{"compound": "a Si dangling bond (backed by three Si) near the interface of HfSiO4 on Si(001)", "system": "0.6 Å into the Si from interface 1, the upper (001) face of Si against HfSiO4, total charge 0, reaction: Si-H + H′2 → Si-H′ + HH′", "method": "HISS", "remark": "one path at one site in one model; the same calculation in HSE06 missed its lab check", "forward activation energy [eV]": 1.77, "activation energy of the reverse reaction [eV]": 1.77, "reaction energy [eV]": 0.00}
{"compound": "regular Hf-O bond near the interface of monoclinic HfO2(001) on amorphous SiO2", "system": "0.3 Å into the monoclinic HfO2 from interface 1, total charge 0, reaction: Hf-O + H2S → Hf-SH + H-O", "method": "r2SCAN meta-GGA", "remark": "one path at one site in one model; not checked against measurements", "forward activation energy [eV]": 0.69, "activation energy of the reverse reaction [eV]": 0.47, "reaction energy [eV]": 0.21}
{"compound": "a Ge dangling bond (backed by two Si and one Ge) near the interface of SiO2 on relaxed Si0.5Ge0.5(001)", "system": "1.4 Å into the Si0.5Ge0.5 from interface 1, total charge +1, reaction: Ge-H + H on an anion → bare Ge + H2", "method": "HISS", "remark": "one path at one site in one model; the reactants have a lower arrangement; the same calculation in HSE06 missed its lab check", "forward activation energy [eV]": 0.24, "reaction energy [eV]": -0.19}